scalar-relativistic ωB97M-V predicts that a two-atom system of uncharged Ir and Au in free space (head-on approach along the lowest potential curve found, at the stated c.m. energy) (remark: not checked against measurements) has a distance of closest approach at 300 eV of 1.021 angstrom, a distance of closest approach at 1000 eV of 0.783 angstrom and a distance of closest approach at 3000 eV of 0.592 angstrom.
DFT-r2SCAN predicts that Al segregant at the coincidence interface between Cu(111) and β-Si$_3$N$_4$(0001) (most stable interstitial configuration, interfacial area of 0.50 nm² per solute, 9:1 surface-cell matching, rotated 0°, strains of -0.3% and -0.3% applied to Si$_3$N$_4$) (remark: not checked against measurements; an idealized interface, with no sites tried inside the Si3N4) has a dopant or impurity segregation energy, bulk Cu substitutional site as zero (negative if trapped) of 0.84 eV.
scalar-relativistic CCSD(T) predicts that a two-atom system of uncharged Li and Tc in free space (lowest-lying state found, classical elastic scattering, repulsive part of the interaction, vs. relative kinetic energy) (remark: not checked against measurements) has a momentum transfer cross-section σ$_{mt}$ at a collision energy of 100 eV of 1.92 Å², a momentum transfer cross-section σ$_{mt}$ at a collision energy of 300 eV of 1.01 Å², a momentum transfer cross-section σ$_{mt}$ at a collision energy of 1000 eV of 0.443 Å² and a momentum transfer cross-section σ$_{mt}$ at a collision energy of 3000 eV of 0.170 Å².
optB88-vdW//rev-vdW-DF2 predicts that CH$_3$CH$_2$CH$_2$* → CH$_3$CH$_2$CH* + H* on Mo(110) (remark: not checked against measurements) has a Δ$_r$E for separately adsorbed species of -0.30 eV.
LAK on r2SCAN geometries gives a Zn atom (bonded to 4 O at 1.98 to 2.04 Å) in amorphous indium-zinc oxide (1:5 In:Zn) (quenched, defect-free, sample ID 1) (remark: such values missed their lab check; a learned potential made the glass) a C_Q (e²qQ/h) of ⁶⁷Zn of -18.7 MHz.
transition-state theory on HSE06-D3(BJ)//r2SCAN+rVV10 predicts that the reaction O-H* + AlMe2(OiPr) → O-AlMe(OiPr)* + CH4 (AlMe2(OiPr) = isopropoxodimethylaluminium) at a full inhibitor layer of acetic acid (bound by AcOH + OH* → C2H3O2* + H2O; 3.4 per nm²), less one molecule per cell, on non-crystalline SiO$_2$ with 4.1 surface OH groups per square nanometer (1.45 nm² slab cell, gas phase at 10 Pa) (remark: not checked against measurements; one patch of a glass that a learned potential made; the slab has a lower form; with estimated vibrations) has a log10 of net reaction events per site per second at 150 °C, disregarding competing reactions of 3.0, a log10 of net reaction events per site per second at 250 °C, disregarding competing reactions of 2.2 and a log10 of net reaction events per site per second at 350 °C, disregarding competing reactions of 1.5.
DFT-r2SCAN gives an In atom (with a share of the trapped electrons; neighbours O at 2.10, 2.18, 2.21 and 2.22 Å; nearest metal Ga at 2.91 Å; 4.66 Å from the defect) at interstitial H (charge -1; as a hydroxyl; nearest metals Ga at 2.4 Å, Zn at 2.5 Å, Ga at 2.8 Å, Ga at 2.9 Å and In at 3.0 Å) in amorphous In-Ga-Zn-O (In:Ga:Zn = 4:2:3) (remark: a learned potential made the glass; it may ionize in a larger cell; metals trap two of the electrons, and in HSE06 such forms are almost never as stable as charge +1; includes a lasting rearrangement of the glass) a defect-induced increase in the s-electron population of the atom's sphere of 0.09.
r2SCAN+rVV10 predicts that the reaction Ru(cymene)(chd) → C16H21Ru* + H* (by C-H scission; Ru(cymene)(chd) = (1,3-cyclohexadiene)(p-cymene)ruthenium) at a full inhibitor layer of aniline (bound by aniline → C6H6N* + ½ H2; 1.9 per nm²), less one molecule per cell, on clean Ru(0001) (surface cell area 1.57 nm²) (remark: not checked against measurements; a higher saddle may lie on the way; crowded by its periodic images) has a transition-state energy relative to the adsorbed state of 0.43 eV.
transition-state theory on r2SCAN on r2SCAN+rVV10 geometries gives one CH4 molecule in a-C:H with 36 at.% H (modeled as C$_{96}$H$_{54}$) (remark: not checked against measurements; the glass is a bond-switching model; uncertain by an order of magnitude or more; a real film may be far more permeable; in some cells a lower path may be missing) a log₁₀[P/(mol m⁻¹ s⁻¹ Pa⁻¹)] for the dilute gas at 25 °C, 5-cell median of -63.8, a log₁₀[P/(mol m⁻¹ s⁻¹ Pa⁻¹)] for the dilute gas at 200 °C, 5-cell median of -45.9 and a log₁₀[P/(mol m⁻¹ s⁻¹ Pa⁻¹)] for the dilute gas at 400 °C, 5-cell median of -36.7.
r2SCAN on r2SCAN+rVV10 geometries predicts that one N2 molecule in borophosphosilicate glass with three B and two P to 14 Si (modelled as Si28B6P4O75) (remark: not checked against measurements; the glass is a bond-switching model) has a solution energy E$_{sol}$ at the lowest-energy site (gas-phase reference, negative = bound, median over 5 simulation cells) of 0.00 eV.
r2SCAN+rVV10 gives a loss peak (mostly the Ge-H stretch of GeH bonded to three Si) in the infrared difference spectrum (after less before, reacting groups only, field normal to the surface, 20 cm-1 line width) of the step Cl* + H* → HCl(g) (at the two atoms of one dimer (Si-Cl and Ge-H)) on slab of Si(001) with an otherwise unterminated 2×1 surface (2.4 nm² surface cell) (remark: not checked against measurements; this method's intensities are noisy on Si and Ge, and weak ones by twofold or more; the product may have lower forms) an IR intensity loss per cell (equivalent single line of the same peak height) of 18 km/mol.
ωB97X-D3(BJ) predicts that gaseous GaMe2(OH2)⁺ (singlet, cation of: aquadimethylgallium) has a centre-to-ligand Ga–C distance of 1.920 angstrom, a distance between Ga and O of 2.066 angstrom, an angle C-Ga-C of 157 deg and a carbon–gallium–oxygen angle of 101 deg.
CCSD(T)//ωB97X-D3(BJ) gives the gas-phase dissociative ionization e⁻ + TeO2(OH)2 → TeO(OH)2 + O⁺ + 2 e⁻ (remark: not checked against measurements) a thermodynamic threshold (T = 0 K) of 15.78 eV.
ωB97M-V//ωB97X-D3(BJ) gives gaseous Sn(tBu) (name: (tert-butyl)tin) a Sn(5p) character of the attached electron's orbital at the anion's equilibrium geometry of 98 % and a root-mean-square radius of the excess electron's orbital at the optimized anion geometry of 2.2 angstrom.
transition-state theory on optB88-vdW//r2SCAN+rVV10 predicts that the reaction O-[C3H9Si]* + Hf(OtBu)4 → O-Hf(OtBu)3* + [C3H9Si]OtBu (Hf(OtBu)4 = tetrakis(tert-butoxo)hafnium) at a full inhibitor layer of (dimethylamino)trimethylsilane (bound by SiMe3(NMe2) + H* → SiC3H9* + C2H7N; 2.5 per nm²) on non-crystalline HfO$_2$ with 6.7 surface OH groups per square nanometer (1.19 nm² slab cell, gas phase at 10 Pa) (remark: not checked against measurements; crowded by its periodic images; one patch of a glass that a learned potential made; with estimated vibrations) has a log10 of net reaction events per site per second at 150 °C, disregarding competing reactions of -16.5, a log10 of net reaction events per site per second at 250 °C, disregarding competing reactions of -14.9 and a log10 of net reaction events per site per second at 350 °C, disregarding competing reactions of -13.8.
DFT-r2SCAN predicts that the oxygen interstitial in titanium trialuminide (TiAl$_3$) (No. 139) (lowest-energy site, O coordinated by 3 Al and 2 Ti, relative to gas-phase O$_2$) (remark: not checked against measurements) has an energy of solution ΔE$_{sol}$ (ZPE not included) of -2.26 eV and an E$_{sol}$ (with ZPE) of -2.24 eV.
ωB97X-D3(BJ) gives gaseous SnHCl2 (name: dichlorohydridotin) a zero point energy (ZPE) of 0.231 eV.
scalar-relativistic ωB97M-V predicts that a two-atom system of uncharged Ni and Os in free space (head-on approach along the lowest potential curve found, at the stated c.m. energy) (remark: not checked against measurements; lacks spin-orbit coupling, which matters here) has a distance of closest approach at 1 eV of 1.778 angstrom, a distance of closest approach at 3 eV of 1.682 angstrom, a distance of closest approach at 10 eV of 1.510 angstrom, a distance of closest approach at 30 eV of 1.303 angstrom and a distance of closest approach at 100 eV of 1.068 angstrom.
scalar-relativistic ωB97M-V gives a two-atom system of uncharged Al and I in free space (lowest-lying state found, classical elastic scattering, repulsive part of the interaction, vs. relative kinetic energy) (remark: not checked against measurements) a momentum transfer cross-section σ$_{mt}$ at a collision energy of 100 eV of 4.20 Å², a momentum transfer cross-section σ$_{mt}$ at a collision energy of 300 eV of 2.43 Å², a momentum transfer cross-section σ$_{mt}$ at a collision energy of 1000 eV of 1.23 Å² and a momentum transfer cross-section σ$_{mt}$ at a collision energy of 3000 eV of 0.578 Å².
ωB97M-V/SMD//B3LYP-D4 gives the aqueous reaction CH3COOH + SiF(OH)2(OSiH3) → SiF(OH)2(OC(O)(CH3)) + SiH3(OH) (undissociated molecules at 1 mol/L in pure water, no explicit solvent) (remark: checked against only a few measurements) a G(products) − G(reactants) at 25 °C of 31.2 kJ mol⁻¹ and a Δ$_r$E (electronic) of 30.5 kJ mol⁻¹.
DFT-HSE06 gives a silicon interstitial in β-trisilicon tetranitride (charge -1, spin 1/2, about Cs symmetry, nucleus: Si with 1 N at 2.08 Å and 1 Si at 2.28 Å, part of the defect and with the most spin) (remark: the isotropic part lacks core polarization) an isotropic hyperfine interaction with the ²⁹Si nucleus of 15.7 MHz and an anisotropic HF interaction constant b for ²⁹Si (defined by A∥ = a + 2b) of -81.3 MHz.
RPBE//rev-vdW-DF2 gives an adlayer of atomic C on Ni(111) (0.85 nm² cell) (remark: not checked against measurements) a mean energy of formation per adsorbate from CH$_4$(g) and H$_2$(g) at 1.2 per nm² of 2.03 eV and a mean energy of formation per adsorbate from CH$_4$(g) and H$_2$(g) at 4.7 per nm² of 2.03 eV.
r2SCAN+rVV10 gives the band of the bend of SiH bonded to two C and Si (the lower in wavenumber of 2 such; one mode per cell) at the reacting site before the step CH3(g) + H* → CH4(g) (at a surface Si atom) on H-covered 3C-SiC(001)-2×1 (1.5 nm² surface cell) (remark: less sure, as it couples to atoms that were held) a harmonic normal-mode frequency of 657 cm⁻¹ and a harmonic wavenumber with deuterium substituted for hydrogen of 503 cm⁻¹.
PBE0-D3(BJ)//ωB97X-D3(BJ) predicts that the splitting of a free RhOCl₂ molecule into neutral RhCl₂ and O fragments (remark: not checked against measurements) has a D_0 of 3.37 eV.
r2SCAN+rVV10//rev-vdW-DF2 gives CH$_3$CH(CH$_3$)NH* → CH$_3$CH(CH$_3$)N* + H* on Ni/Si-terminated NiSi(111) (remark: the same calculation in rev-vdW-DF2 missed its lab check) a forward activation barrier from the adsorbed reactant of 0.77 eV.
DFT (LDA) gives antipolar orthorhombic (Pbca) HfO2 with Ca on 6.25% of the cation sites and compensating vacancies on 3.12% of the O sites (stress-free, one quasi-random Hf30Ca2O62 cell) (remark: not checked against measurements) an energy above the polar orthorhombic phase (Pca2_1) of -18.9 meV per formula unit.
B2GP-PLYP-D3(BJ)//ωB97X-D3(BJ) predicts that the gas-phase dissociation Ru(PhEt)(cod) → Ru(cod) + PhEt (PhEt: ethylbenzene, cod: 1,5-cyclooctadiene) (remark: not checked against measurements) has a D_0 of 2.97 eV.
DFT-r2SCAN predicts that a free-standing 0.8 nm diameter [110] nanowire of PtAl (P213) (24 atoms per repeat, as Al12Pt12, 300 K, current along the wire, by projection on atomic spheres) has a G$_{undercoordinated}$/G$_{total}$ (ballistic) of 92.0 %.
DFT-r2SCAN gives interstitial oxygen diffusion in titanium disilicide (TiSi$_2$) (No. 70) (axes a, b, c in order of increasing length, highest-energy saddle-point configuration for migration in the (010) plane, 2 Si and 1 Ti around O) an energy ħω of the lower of the two O modes transverse to the diffusion path (frozen lattice) of 33 meV and a higher vibrational energy ħω of O perpendicular to the migration path (host atoms fixed) of 88 meV.
r2SCAN+rVV10 predicts that bis(tert-butylimido)bis(dimethylamido)molybdenum adsorbed on a full inhibitor layer of pyridine (bound by pyridine → C5H4N* + ½ H2; 4.7 per nm²) on clean W(110) (surface cell area 1.48 nm²) (remark: not checked against measurements) has an E$_{ads}$ of the molecule (negative = bound) of -0.74 eV.
transition-state theory on r2SCAN+rVV10 gives the reaction toluidine → C7H8N* + H* (by N-H scission; toluidine = p-toluidine) on bare Cu(111) (0.88 nm² cell, gas at 10 Pa) (remark: this method missed its lab check on sticking probabilities; assumes that the H is carried off) a log10 of net reaction events per site per second at 150 °C, disregarding competing reactions of -0.6, a log10 of net reaction events per site per second at 250 °C, disregarding competing reactions of 0.2, a log10 of net reaction events per site per second at 350 °C, disregarding competing reactions of 0.0 and a log10 of net reaction events per site per second at 450 °C, disregarding competing reactions of -0.1.
transition-state theory on r2SCAN+rVV10 gives the reaction Cl* + H* → HCl(g) (recombinative desorption) at neighbouring atoms of two dimers in one row (Ge-Cl and Ge-H) on otherwise clean pseudomorphic Si$_{0.75}$Ge$_{0.25}$(001)-2×1 on Si (−1.0% in-plane strain) (2.36 nm² supercell) (remark: this method missed its lab check on barriers; one random arrangement of the alloy; the products lie above the transition state; the saddle may be that of another motion) a log10(k/s⁻¹) at 400 °C of 3.7, a log10(k/s⁻¹) at 600 °C of 6.2, a log10(k/s⁻¹) at 800 °C of 7.7 and a log10(k/s⁻¹) at 1000 °C of 8.8.